Task: estimate the r2SCAN+rVV10 result for C12H36Cl12O6S6Tc3 in P-1 (under 3 GPa) (remark: doubtful).
Answer: electron effective mass 4.62 m_0

Task: estimate the HSE06+D3 result for C6H5IN2 in P-1 (under 4 GPa).
Answer: electron effective mass 1.35 m_0

Task: estimate the DFT (r2SCAN) result for monoclinic gallium(III) sulfide (+1.2% equibiaxial strain in (001)).
Answer: electron effective mass 0.29 m_0

Task: estimate the DFT (r2SCAN) result for ordered MgSe0.125Te0.875 in Pmm2.
Answer: electron effective mass 0.23 m_0

Task: estimate the hybrid DFT (HSE06) result for Ga2SiGeO6 in P31m (under 9 GPa).
Answer: electron effective mass 0.36 m_0

Task: estimate the TPSS result for 9R-barium germanate.
Answer: electron effective mass 0.32 m_0

Q: What does DFT (r2SCAN) give for NiAs-type BaO in P63/mmc (at 8 GPa)?
A: The electron effective mass is 0.51 m_0.
Measurements on BaO (phase not stated) at ambient pressure find an electron mass of 0.59 m_e (600 K, Hall mobility).

Q: What does DFT (r2SCAN) give for Cu2AlGaO4 in R-3m?
A: The electron effective mass is 0.57 m_0.

Q: What does hybrid DFT (HSE06) give for Mg4ZnCdO6 in C2 (-1% uniaxial strain along [010])?
A: The electron effective mass is 0.31 m_0.

Q: What does DFT (r2SCAN) give for barium fluoride in P63/mmc (under 8 GPa)?
A: The electron effective mass is 0.56 m_0.

Q: What does HLE16 give for MgCd2ZnO4 in Pmm2?
A: The electron effective mass is 0.21 m_0.

Task: estimate the r2SCAN+D3(BJ) result for Hg3GeO4 in P1 (-0.75% equibiaxial strain in (100)).
Answer: electron effective mass 0.57 m_0

Task: estimate the MVS result for Cs5AuO2Te in P4/mmm.
Answer: electron effective mass 1.06 m_0

Task: estimate the hybrid DFT (HSE06) result for RaCaScSbO6 in F-43m.
Answer: electron effective mass 0.37 m_0

Q: What does DFT (r2SCAN) give for Cu3TaS3Te in R3m (+2% uniaxial strain along [1-100], other dimensions held)?
A: The electron effective mass is 1.14 m_0.

Task: estimate the hybrid DFT (HSE06) result for K4BeAsP in R3m.
Answer: electron effective mass 0.29 m_0